transition-state theory on optB88-vdW//r2SCAN+rVV10 run on methylated amorphous SiO2 (a model of SiOCH), with 2.8 Si-CH3 and 1.4 OH per nm², reaction [C4H9O3P]H* + Ru(EtCp)(dmpd) → [C4H9O3P]Ru(EtCp)* + Hdmpd (Ru(EtCp)(dmpd) = (2,4-dimethylpentadienyl)(ethylcyclopentadienyl)ruthenium) at a full inhibitor layer of butylphosphonic acid (bound by BuPO3H2 + OH* → PC4H10O3* + H2O; 0.7 per nm²), 1.45 nm² cell, gas at 10 Pa (remark: not checked against measurements; from a constrained structure, not a true saddle; one patch of a glass that a learned potential made; the slab may have a lower form; the top may be a constrained point on the way into the layer; with estimated vibrations) finished: Arrhenius activation energy E_a with the adsorbed state as initial state, T = 250 °C = 1.67 eV, log10 of the rate constant from the adsorbed state in s⁻¹ at 250 °C = -2.4, log k_b (base 10, backward reaction, s⁻¹) at 250 °C = 3.2, base-10 logarithm of the reactive sticking coefficient, 250 °C = -11.5